r2SCAN predicts that cubic Sc9Co3Sn4 (Pm-3m) has a volume per atom of 20 Å3/atom.
r2SCAN predicts that hexagonal GaTe (P63/mmc) has a heat of formation of -0.4 eV per atom. Measurements on GaTe (C2/m) find a formation enthalpy of -78 kJ/mol (298 K, calorimetry).
r2SCAN predicts that KLiGeAs2 (I-4m2) has a rigidity modulus of 18 GPa and a Young's modulus of 45 GPa.
r2SCAN+rVV10 gives tetragonal LiCaCuSnS4 (I-4) a heat of formation of -1.1 eV per atom.
r2SCANh gives trigonal Y7Sc4ReN12 (P3m1) (remark: the magnetic order is undecided) a largest atom-resolved magnetic moment of 1.18 μ_B, a magnetisation μ_0M of 0.07 T and a magnetic energy difference ΔE = E_other − E_FM (lowest-energy other order) of -4 meV per magnetic atom.
r2SCAN gives cubic DyHf15C16 (Im-3m) a bulk modulus of 237 GPa.
r2SCAN gives orthorhombic BiFeCl4 (Pban) a volume per atom of 32 Å3/atom.
HSE06, as a correction to r2SCAN predicts that tetragonal Ra3Ba4O2(O2)5(001) surface (I4/mmm) (atoms: as cut) (remark: from the mean of two faces 0.6 eV apart) has an ionisation potential at the HSE06 level of 3.94 eV and an E_vac − E_C (HSE06) of 1.21 eV.
r2SCAN predicts that tetragonal LaNiGa (P4/nmm) has a ρ of 6.95 g/cc, an energy relative to competing phases of 63 meV/atom, a cohesive energy (E_coh) of 4.35 eV per atom and a total DOS at the Fermi energy of 0.76 per eV per atom.
r2SCAN+U+rVV10 predicts that rhombohedral PbTiO3 (R-3) has a ρ of 6.60 g/cc and an energy relative to competing phases of 41 meV/atom. In the lab, PbTiO3 (tetragonal, P4mm) shows a density of 7.94 g/cm³ (calculated from crystal structure).
r2SCAN gives tetragonal Nb2VO3 (P4/mmm) a rigidity modulus of 141 GPa and a Young's modulus of 354 GPa.
r2SCAN predicts that monoclinic CdMnSiO5 (C2/c) has a rigidity modulus of 75 GPa and a Young's modulus of 193 GPa.